Simulation summary

formula	space group	case	method	surface energy per unit area [J/m^2]
N₃₀SbTa₁₇	Amm2	(010) surface	r²SCAN	1.4